DFT results

* tetragonal ordered Hf0.5Zr2.5AuN (space group I4/mmm): MS2 (remark: doubtful: it includes the strain energy of another functional's geometry) enthalpy of mixing ΔH_mix from the Pm-3m end members Hf3AuN and Zr3AuN -0.960 meV per atom